DFT results

Within harmonic transition-state theory on RPBE//rev-vdW-DF2, AlCl<sub>2</sub>(ads) → AlCl(ads) + Cl(ads) on the Rh(100) surface is found to have a 200 °C forward rate constant, log10(k/s⁻¹) of 10.7, a 300 °C forward rate constant, log10(k/s⁻¹) of 10.9, a 400 °C forward rate constant, log10(k/s⁻¹) of 11.1 and a log10(k<sub>rev</sub>/s⁻¹) at 300 °C, per site at unit coverages of 7.3.

Within harmonic transition-state theory on optB88-vdW//rev-vdW-DF2, CH<sub>3</sub>CH(CH<sub>3</sub>)OH* → CH<sub>3</sub>CH(CH<sub>3</sub>)O* + H* on Ru(0001) already carrying 2.0 × 10¹⁴ CH<sub>2</sub>CHCHCH<sub>2</sub>/cm² (supercell area of 1.02 nm²) (remark: the same calculation in rev-vdW-DF2 missed its lab check on clean surfaces' barriers; may be too fast, as any rise to the separated fragments isn't counted) is found to have a 200 °C forward rate constant, log10(k/s⁻¹) of 9.0, a 300 °C forward rate constant, log10(k/s⁻¹) of 9.7 and a 400 °C forward rate constant, log10(k/s⁻¹) of 10.2.

C–O bond scission in cyclo[C(CH<sub>3</sub>)CH(O)CHCHCH]* giving (MeCp)* + O* on Ir(100) was studied in harmonic transition-state theory on rev-vdW-DF2 (remark: this method missed its lab check on barriers), where its 200 °C forward rate constant, log10(k/s⁻¹) equals 7.4, its 300 °C forward rate constant, log10(k/s⁻¹) equals 8.4, its 400 °C forward rate constant, log10(k/s⁻¹) equals 9.1 and its log10(k<sub>rev</sub>/s⁻¹) at 300 °C, per site at unit coverages equals 0.4.

Within harmonic transition-state theory on optB88-vdW//rev-vdW-DF2, AlH<sub>3</sub>(N(CH<sub>3</sub>)<sub>3</sub>)* → AlH<sub>3</sub>* + N(CH<sub>3</sub>)<sub>3</sub>* on Mo(110) precovered with 10.7 O per nm² (supercell area of 1.12 nm²) (remark: the same calculation in rev-vdW-DF2 missed its lab check on clean surfaces' barriers; the layer rearranges into a higher form than its reference, and a lower one may exist; an adsorbed state may be short-lived; it may split as it lands; the layer has a lower arrangement that the search missed; only an estimate, as no saddle converged; may be too fast, as any rise to the separated fragments isn't counted; further bonds break past the saddle) is found to have a 200 °C forward rate constant, log10(k/s⁻¹) of 2.7, a 300 °C forward rate constant, log10(k/s⁻¹) of 4.7 and a 400 °C forward rate constant, log10(k/s⁻¹) of 6.2.